Simulation summary

According to PBE, Al2B3N5 (Cm, #8) ((001)-plane biaxial strain: -4.5%) has a maximum first-shell bond length around nitrogen of 1.487 angstrom and a perpendicular strain ε⊥ along the (001) normal of 1.223 %.
At the PBEsol level, GeSi2N4 (Pm, #6) ((100)-plane biaxial strain: -3%) shows a maximum first-shell bond length around nitrogen of 1.820 angstrom and a perpendicular strain ε⊥ along the (100) normal of 2.374 %.
At the PBE level, CeNO4 (Cmcm, #63) ([100] axis strained uniaxially by +1.5%) shows a maximum first-shell bond length around nitrogen of 1.296 angstrom and an average lateral strain of -0.336 %.
At the PBEsol level, TaNbV2N4 (Pmm2, #25) ((001)-plane biaxial strain: +3%) shows a maximum first-shell bond length around nitrogen of 2.200 angstrom and a perpendicular strain ε⊥ along the (001) normal of -1.581 %.
According to PBE, YSc3Al2N6 (C2, #5) ((001)-plane biaxial strain: -2%) has a maximum first-shell bond length around nitrogen of 2.316 angstrom and a perpendicular strain ε⊥ along the (001) normal of 0.816 %.
At the r2SCAN level, In3AlN4 (Pm, #6) ((001)-plane biaxial strain: +1.5%) shows a maximum first-shell bond length around nitrogen of 2.227 angstrom and a perpendicular strain ε⊥ along the (001) normal of -1.180 %.
At the PBEsol level, Ga3AlN4 (Cm, #8) ([001] axis strained uniaxially by -1.2%) shows a maximum first-shell bond length around nitrogen of 1.958 angstrom and an average lateral strain of 0.297 %.
According to r2SCAN, SiGe5N8 (Pm, #6) ([001] axis strained uniaxially by +0.75%) has a maximum first-shell bond length around nitrogen of 1.875 angstrom and an average lateral strain of -0.209 %.
At the r2SCAN level, Ti6CN5 (C2/m, #12) ((100)-plane biaxial strain: +2.25%) shows a maximum first-shell bond length around nitrogen of 2.210 angstrom and a perpendicular strain ε⊥ along the (100) normal of -1.296 %.
According to PBEsol, Sc5InN6 (P2/m) (+1.6% biaxial strain in the (001) plane) has a maximum first-shell bond length around nitrogen of 2.343 angstrom and a perpendicular strain ε⊥ along the (001) normal of -0.761 %.
According to PBEsol, MgScGaSnN4 (Pm, #6) ((100)-plane biaxial strain: +2.4%) has a maximum first-shell bond length around nitrogen of 2.148 angstrom and a perpendicular strain ε⊥ along the (100) normal of -2.647 %.
At the PBE level, Hf3ZrN4 (Cmmm, #65) ((001)-plane biaxial strain: +2%) shows a maximum first-shell bond length around nitrogen of 2.359 angstrom and a perpendicular strain ε⊥ along the (001) normal of -1.350 %.